Simulation summary

Nb<sub>3</sub>VSe<sub>10</sub> (space group Pm, no. 6) by DFT-r2SCAN => formation energy per atom -0.59 eV per atom
HgSnSeTe (space group P4/mmm, no. 123) by DFT-HSE06 (remark: doubtful: it includes the strain energy of another functional's geometry) => formation energy per atom -0.21 eV per atom
Heusler MnCo2Si (space group Fm-3m), +1.6% biaxial strain in the (001) plane, other dimensions held by DFT-PBEsol => near-Fermi-level density of states (DOS, window half-width ≈ 0.2 eV) 0.312 states/eV per atom, average Fermi velocity 5.030 10⁵ m/s, degree of spin polarisation around E<sub>F</sub> 98.81 %, maximum local spin moment 2.967 μ_B, E<sub>strained</sub> − E<sub>unstrained</sub> 8.668 meV per atom, ⟨σ<sub>∥</sub>⟩ (tension positive) 7.911 GPa [measured: unstrained MnCo2Si (Heusler, Fm-3m): ordered moment = 3.57 μB (for Mn)]
Hf<sub>3</sub>SnO<sub>8</sub> (space group Cmmm, no. 65) by DFT-r2SCAN => volumetric mass density 10.01 g/cm^3, mean nearest-neighbour distance 2.186 Å, length of lattice vector a 7.197 Å, length of lattice vector b 10.13 Å, c 3.561 Å, average of the 8 shortest interatomic distances from the Sn site 2.188 Å